DFT results

AMSET without the carriers' screening of phonons (r2SCAN's bands fitted to HSE06's, with spin-orbit coupling) run on ordered Mg₀.₅Cd₀.₅Te in P-4m2 finished: electron mobility at 900 K (AMSET) = 67 cm² V⁻¹ s⁻¹, AMSET-calculated power factor (PF) at 900 K, maximised over electron concentration = 4.6 μW/(cm K²), AMSET thermopower at n = 10¹⁹ cm⁻³ and T = 900 K = -215 μV/K, zT_max (n-type, 900 K, assumed κ_lat) = 0.33, second-best-axis μ_n at 900 K computed with AMSET = 69 cm² V⁻¹ s⁻¹, polar optical phonon scattering rate of electrons in the pure crystal at 900 K = 136.3 per ps
AMSET without the carriers' screening of phonons (r2SCAN's bands fitted to HSE06's, with spin-orbit coupling) run on Pd₂BiLiO₄ in P4/nmm finished: electron mobility at 900 K (AMSET) = 11 cm² V⁻¹ s⁻¹, AMSET-calculated power factor (PF) at 900 K, maximised over electron concentration = 10.0 μW/(cm K²), AMSET thermopower at n = 10¹⁹ cm⁻³ and T = 900 K = -420 μV/K, zT_max (n-type, 900 K, assumed κ_lat) = 0.61, second-best-axis μ_n at 900 K computed with AMSET = 12 cm² V⁻¹ s⁻¹, polar optical phonon scattering rate of electrons in the pure crystal at 900 K = 250.7 per ps
AMSET without the carriers' screening of phonons (r2SCAN's bands fitted to HSE06's, with spin-orbit coupling) run on ZnCd₂MgSe₄ in I-4 finished: electron mobility at 900 K (AMSET) = 65 cm² V⁻¹ s⁻¹, AMSET-calculated power factor (PF) at 900 K, maximised over electron concentration = 4.3 μW/(cm K²), AMSET thermopower at n = 10¹⁹ cm⁻³ and T = 900 K = -210 μV/K, zT_max (n-type, 900 K, assumed κ_lat) = 0.31, second-best-axis μ_n at 900 K computed with AMSET = 64 cm² V⁻¹ s⁻¹, polar optical phonon scattering rate of electrons in the pure crystal at 900 K = 147.2 per ps
AMSET without the carriers' screening of phonons (r2SCAN's bands fitted to HSE06's, with spin-orbit coupling) run on Zn2Ge3O8 in P4332 finished: electron mobility at 900 K (AMSET) = 17 cm² V⁻¹ s⁻¹, AMSET-calculated power factor (PF) at 900 K, maximised over electron concentration = 2.9 μW/(cm K²), AMSET thermopower at n = 10¹⁹ cm⁻³ and T = 900 K = -268 μV/K, zT_max (n-type, 900 K, assumed κ_lat) = 0.20, second-best-axis μ_n at 900 K computed with AMSET = 17 cm² V⁻¹ s⁻¹, polar optical phonon scattering rate of electrons in the pure crystal at 900 K = 302.5 per ps
AMSET without the carriers' screening of phonons (r2SCAN's bands fitted to HSE06's, with spin-orbit coupling) run on lithium metavanadate in R-3 finished: electron mobility at 900 K (AMSET) = 0.0 cm² V⁻¹ s⁻¹, AMSET-calculated power factor (PF) at 900 K, maximised over electron concentration = 3.6 μW/(cm K²), AMSET thermopower at n = 10¹⁹ cm⁻³ and T = 900 K = -636 μV/K, zT_max (n-type, 900 K, assumed κ_lat) = 0.31, second-best-axis μ_n at 900 K computed with AMSET = 1 cm² V⁻¹ s⁻¹, polar optical phonon scattering rate of electrons in the pure crystal at 900 K = 866.2 per ps
AMSET without the carriers' screening of phonons (r2SCAN's bands fitted to HSE06's, with spin-orbit coupling) run on GaY₃O₆ in Cmc2₁ finished: electron mobility at 900 K (AMSET) = 7 cm² V⁻¹ s⁻¹, AMSET-calculated power factor (PF) at 900 K, maximised over electron concentration = 1.9 μW/(cm K²), AMSET thermopower at n = 10¹⁹ cm⁻³ and T = 900 K = -317 μV/K, zT_max (n-type, 900 K, assumed κ_lat) = 0.15, second-best-axis μ_n at 900 K computed with AMSET = 7 cm² V⁻¹ s⁻¹, polar optical phonon scattering rate of electrons in the pure crystal at 900 K = 486.8 per ps
AMSET without the carriers' screening of phonons (r2SCAN's bands fitted to HSE06's, with spin-orbit coupling) run on ordered ZnSe₀.₇₅S₀.₂₅ in R3m finished: electron mobility at 900 K (AMSET) = 72 cm² V⁻¹ s⁻¹, AMSET-calculated power factor (PF) at 900 K, maximised over electron concentration = 4.9 μW/(cm K²), AMSET thermopower at n = 10¹⁹ cm⁻³ and T = 900 K = -214 μV/K, zT_max (n-type, 900 K, assumed κ_lat) = 0.35, second-best-axis μ_n at 900 K computed with AMSET = 73 cm² V⁻¹ s⁻¹, polar optical phonon scattering rate of electrons in the pure crystal at 900 K = 126.8 per ps
AMSET without the carriers' screening of phonons (r2SCAN's bands fitted to HSE06's, with spin-orbit coupling) run on magnesium orthovanadate in Cmce finished: electron mobility at 900 K (AMSET) = 0.0 cm² V⁻¹ s⁻¹, AMSET-calculated power factor (PF) at 900 K, maximised over electron concentration = 0.7 μW/(cm K²), AMSET thermopower at n = 10¹⁹ cm⁻³ and T = 900 K = -642 μV/K, zT_max (n-type, 900 K, assumed κ_lat) = 0.07, second-best-axis μ_n at 900 K computed with AMSET = 0.0 cm² V⁻¹ s⁻¹, polar optical phonon scattering rate of electrons in the pure crystal at 900 K = 933.1 per ps